Computed values

Task: estimate the PBEsol result for the (100) surface of AgCuSb (P4/nmm) (12.5 Å film).
Answer: density of states within about 0.2 eV of the Fermi level 0.343 states/eV per atom

Q: What does v2-sregTM give for a (100)-oriented ZrTiSn surface (P4/nmm, No. 129) (d_slab = 9.9 Å)?
A: The density of states within about 0.2 eV of the Fermi level is 1.345 states/eV per atom.